compound, symmetry, functional, heat of formation [eV/atom], lab value
I2Pt, #148, HSE06+D3, -0.15, I2Pt (phase not stated): formation enthalpy -17.15 kJ/mol (298 K)
AlCOSc, #166, HSE, -1.84, -
LiNbO5Si, #62, r²SCAN, -2.89, -
Cs2MgO6P2, #166, r2SCAN+rVV10, -2.49, -
Ga2O6RhSc, #11, r²SCAN, -2.21, -
O6TiV2, #38, HSEsol, -2.85, -
Co3Ga4, #229, r²SCAN, -0.17, -
BiNiO21Pb6Si6Tl, #148, r²SCAN, -2.15, -
La2MgPd, Fm-3m, r²SCAN, -0.32, -
GaAlSb2, R3m, r2SCAN+rVV10, -0.22, -
Be3Co2FeSi2, #123, r²SCAN, -0.23, -
BCu3Se4, #121, HSE, -0.19, -
Hf4TeS, P63/mmc, r²SCAN, -0.80, -
BSc2Sn3Zr3, #193, r²SCAN, -0.77, -
AlAsO4, I41md, HSE, -2.02, AlAsO4 (P3121): formation enthalpy -1431.1 kJ/mol (298.15 K)
GaIn2Mg5, #140, DFT-LDA, -0.11, -
MoNb5SnTe, #25, r2SCAN+rVV10, -0.26, -
Lu5N4Y, #166, r²SCAN, -1.61, -
CsO3Sb, #12, PBE0, -1.52, -
Ag2LiO3, #59, r²SCAN, -0.60, -
Be4Ge4Hf3Sc, #187, GGA-PBEsol, -0.61, -
ErHg, Pm-3m, r²SCAN, -0.58, -
ordered BaSrAlTa0.5Nb0.5O6, #47, HSE, -3.10, -
ordered PtHg0.2Zn0.8, #123, r²SCAN, -0.50, -